Calculated properties

Compound & Symmetry & System & Method & Remark & Quadrupole coupling constant e²qQ/h of ⁴³Ca [MHz] & Integrated spin magnetization in the atom's Voronoi volume [electrons] \\
\hline
rutile SnO₂ & P4₂/mnm & Ca replacing Sn (Ca_Sn), charge +1, spin 3/2, about Cs symmetry, nucleus: Ca with 6 O at 2.16 to 2.36 Å, part of the defect, 2.29 Å from the atom with the most spin & DD-PBE0 on HSE06 geometries & the ground state is unsure & -4.65 & -0.010 \\
α-Al₂O₃ & R3̄c & Ca–Ge defect pair (Ca_Al–Ge_Al), charge +2, spin 1, about C1 symmetry, nucleus: Ca with 6 O at 2.07 to 2.35 Å, part of the defect, 4.13 Å from the atom with the most spin & r²SCAN on HSE06 geometries & - & 4.20 & 0.029 \\